DFT results

transition-state theory on rev-vdW-DF2//r2SCAN+rVV10 gives the reaction RuO4 → RuO3* + O* at a full inhibitor layer of 2,2,6,6-tetramethyl-3,5-heptanedione (enol) (bound by Hthd → C11H19O2* + ½ H2; 1.7 per nm²), less one molecule per cell, on pristine TiN(100) (cell footprint 1.78 nm², gas pressure set to 10 Pa) (remark: not checked against measurements; from a constrained structure, not a true saddle; its electronic state is in doubt; other bonds change too; with estimated vibrations) a log10 of the reverse rate constant in s⁻¹ (250 °C) of -1.5 and a log10 of the reaction probability per collision (250 °C) of 0.0. transition-state theory on optB88-vdW//r2SCAN+rVV10 predicts that the reaction MoCl5 → MoCl4* + Cl* at a full inhibitor layer of pyridine (bound by pyridine → C5H4N* + ½ H2; 5.2 per nm²) on bare cubic TaN(100), distorted (1.54 nm² cell, gas at 10 Pa) (remark: not checked against measurements; a product has no bond to the surface, and might desorb; each molecule is taken to wait as the bound ion; from a constrained structure, not a true saddle; its electronic state is in doubt; the ideal slab's distortion is peculiar to this cell; the reference layer relaxed to a lower form; with estimated vibrations) has a log10 of the reverse rate constant in s⁻¹ (400 °C) of 12.3. transition-state theory on ωB97M-V//r2SCAN+rVV10 gives the reaction butanal → butanal* (bound by its C and its O, with one of the surface's OH pulled off it and onto the C in the product's settled form) on non-crystalline Al2O3 with 7.2 surface OH groups per square nanometer (cell footprint 1.11 nm², gas pressure set to 10 Pa) (remark: r2SCAN+rVV10 missed its lab check on sticking probabilities; one patch of a glass that a learned potential made; the slab has a lower form) a log10 of the reverse rate constant in s⁻¹ (250 °C) of 0.3. transition-state theory on rev-vdW-DF2//r2SCAN+rVV10 gives the reaction RuO4 → RuO3* + O* at a full inhibitor layer of butyltrihydroxysilane (bound by Si(nBu)(OH)3 → SiC4H11O3* + ½ H2; 5.1 per nm²) on clean Ru(0001) (cell footprint 1.57 nm², gas pressure set to 10 Pa) (remark: not checked against measurements; from a constrained structure, not a true saddle; other bonds change too; with estimated vibrations) a log10 of the reverse rate constant in s⁻¹ (250 °C) of 0.8. transition-state theory on rev-vdW-DF2//r2SCAN+rVV10 predicts that the reaction Ta(NMe2)5 → Ta(NMe2)4* + NMe2* (Ta(NMe2)5 = pentakis(dimethylamido)tantalum) at a full inhibitor layer of aniline (bound by aniline → C6H6N* + ½ H2; 5.4 per nm²) on clean Cu(111) (cell footprint 1.48 nm², gas pressure set to 10 Pa) (remark: not checked against measurements; a higher saddle may lie on the way; a product has no bond to the surface, and might desorb; a surface atom is drawn up, over an unknown barrier; an unconfirmed saddle; with estimated vibrations) has a log10 of the reverse rate constant in s⁻¹ (250 °C) of 10.1. transition-state theory on optB88-vdW//r2SCAN+rVV10 gives the reaction Y(MeCp)3 → C18H20Y* + H* (by C-H scission; Y(MeCp)3 = tris(methylcyclopentadienyl)yttrium) on clean W(110) (cell footprint 1.13 nm², gas pressure set to 10 Pa) (remark: r2SCAN+rVV10 missed its lab check on sticking probabilities; crowded by its periodic images) a log10 of the reverse rate constant in s⁻¹ (250 °C) of 0.9 and a log10 of the reaction probability per collision (250 °C) of 0.0. transition-state theory on optB88-vdW//r2SCAN+rVV10 predicts that the reaction Mo(CO)6 → Mo(CO)5* + CO* at a full inhibitor layer of iodoethane (bound by EtI → C2H5* + I*; 2.6 per nm²), less one molecule per cell, on clean Mo(110) (cell footprint 1.54 nm², gas pressure set to 10 Pa) (remark: not checked against measurements; from a constrained structure, not a true saddle; other bonds change too; the inhibitors move aside, over an unknown barrier; the rate leaves out the wait in a deeper state, so may be far too fast; the top is only an upper limit; the top may be a constrained point on the way into the layer; with estimated vibrations) has a log10 of the reverse rate constant in s⁻¹ (250 °C) of -8.1 and a log10 of the reaction probability per collision (250 °C) of 0.0. transition-state theory on r2SCAN+rVV10 predicts that the reaction O-H* + Hf(OtBu)4 → O-Hf(OtBu)3* + tBuOH (Hf(OtBu)4 = tetrakis(tert-butoxo)hafnium) at a full inhibitor layer of (dimethylamino)trimethylsilane (bound by SiMe3(NMe2) + H* → SiC3H9* + C2H7N; 2.5 per nm²) on amorphous HfO2 with 6.7 OH per nm² (1.19 nm² cell, gas at 10 Pa) (remark: not checked against measurements; a surface atom is drawn up, over an unknown barrier; an unconfirmed saddle; one patch of a glass that a learned potential made; the top may be a constrained point on the way into the layer; with estimated vibrations) has a log10 of the reverse rate constant in s⁻¹ (250 °C) of 11.1 and a log10 of the reaction probability per collision (250 °C) of -15.4. transition-state theory on r2SCAN+rVV10 predicts that the reaction MoCl5 → MoCl4* + Cl* at a full inhibitor layer of acetylacetone (enol) (bound by Hacac + OH* → C5H7O2* + H2O; 2.5 per nm²), less one molecule per cell, on model ruthenium native oxide, disordered RuO2 on Ru(0001), OH density 3.8 per nm² (cell footprint 1.57 nm², gas pressure set to 10 Pa) (remark: not checked against measurements; a structure isn't fully relaxed; its electronic state is in doubt; one patch of a glass that a learned potential made; with estimated vibrations) has a log10 of the reverse rate constant in s⁻¹ (400 °C) of 5.2.